{"formula": "IrNi₁₅Fe₄", "sg": "P4/mmm", "xc": "r2SCAN", "Fe 3d projected DOS at the Fermi level (states/eV per Fe atom)": 0.33, "Ni 3d projected DOS at the Fermi level (states/eV per Ni atom)": 0.74, "Ir 5d projected DOS at the Fermi level (states/eV per Ir atom)": 1.19}
{"formula": "Al₄IrCa", "sg": "Pmma", "xc": "r2SCAN", "450 nm reflectance [%]": 56, "550 nm reflectance [%]": 57, "633 nm reflectance [%]": 54, "650 nm reflectance [%]": 53}
{"formula": "GdBiCr2O8", "sg": "Imm2", "xc": "r²SCAN+U", "density of states effective mass for electrons [m0]": 4.0, "conduction band effective density of states N_c at 300 K [per cm³]": 2e+20, "energy offset of the next same-spin conduction band [eV]": 0.15, "energy separation to the opposite-spin conduction band minimum [eV]": 0.84, "m_h* [m0]": 3.5, "hole density-of-states effective mass [m0]": 2.2}
{"formula": "Ag₅Mg₅La₂", "sg": "Pmmm", "xc": "r2SCAN", "Re ε_r at 633 nm wavelength": -12, "imaginary permittivity ε″ at 633 nm": 12}
{"formula": "Tl₂SeCl₆", "sg": "Fm3̄m", "xc": "r²SCAN+rVV10", "Tl 6s electron count per atom (filled states)": 2.0, "occupied Tl 6s band centre relative to the VBM [eV]": -2.82, "Tl 6p electron count per atom (filled states)": 0.7, "Se 4p electron count per atom (filled states)": 3.0, "Cl 3p electron count per atom (filled states)": 5.3, "occupied Cl 3p band centre relative to the VBM [eV]": -1.78}
{"formula": "TaNb3C4", "sg": "Cmmm", "xc": "r2SCAN", "Ta 5d electron count per atom (filled states)": 3.6, "Nb 4d electron count per atom (filled states)": 3.9, "C 2p electron count per atom (filled states)": 3.3, "barycentre of the filled part of the C 2p band referenced to the Fermi energy [eV]": -4.65}
{"formula": "B5H11", "sg": "P21/c", "xc": "r²SCAN+rVV10", "energy above the hull (EAH) [meV atom⁻¹]": 32, "atomization energy per atom [eV per atom]": 3.61, "calculated density [g/cc]": 0.79, "experiment": "density 0.745 g/cm³ (monoclinic, solid, below its melting point)"}
{"formula": "IrRhLu₂", "sg": "Fm3̄m", "xc": "r2SCAN", "Ir 5d electron count per atom (filled states)": 8.0, "barycentre of the filled part of the Ir 5d band referenced to the Fermi energy [eV]": -2.77}